{"formula": "BiSeO", "sg": "I4/mmm", "xc": "DFT (r2SCAN)", "calculated smallest direct gap [eV]": 0.861}
{"formula": "Al2BPAs2", "sg": "P3m1", "case": "(0001) biaxial strain, ε = +0.5%", "xc": "HSE12s", "calculated smallest direct gap [eV]": 1.057}
{"formula": "LaAlPAs", "sg": "Cm", "xc": "GW (G0W0 from r2SCAN)", "calculated smallest direct gap [eV]": 0.617}
{"formula": "InGaSTe", "sg": "Pm", "xc": "hybrid DFT (HSE06)", "calculated smallest direct gap [eV]": 1.847}
{"formula": "LiAg3I4", "sg": "I-42m", "case": "+1% biaxial strain in the (001) plane", "xc": "DFT (PBEsol)", "calculated smallest direct gap [eV]": 1.798}
{"formula": "Zr4GeSn3", "sg": "P-43m", "xc": "DFT (r2SCAN)", "remark": "doubtful: the gap is so narrow that the bands may be crossed or inverted", "calculated smallest direct gap [eV]": 0.134}
{"formula": "HfZr2C3", "sg": "P3m1", "case": "-1.6% biaxial strain in the (0001) plane", "xc": "RS-DDH", "calculated smallest direct gap [eV]": 0.701}
{"formula": "Mg3ZnO4", "sg": "P-6m2", "case": "(0001) biaxial strain, ε = +0.75%", "xc": "LAK", "calculated smallest direct gap [eV]": 3.444}